Simulation summary

orthorhombic Ba$_2$HgSe$_3$ (space group Pnma)
functional: r2SCAN+rVV10
ΔE$_f$: -1.7 eV/atom

tetragonal RbZn$_4$P$_3$ (space group P4/mmm)
functional: r2SCAN+rVV10
ΔE$_f$: -0.4 eV/atom

trigonal Li$_2$In$_2$Sn (space group P$\bar{3}$m1)
functional: r2SCAN+rVV10
ΔE$_f$: -0.2 eV/atom

monoclinic In$_5$As$_3$Se$_3$ (space group Cm)
functional: r2SCAN+rVV10
ΔE$_f$: -0.5 eV/atom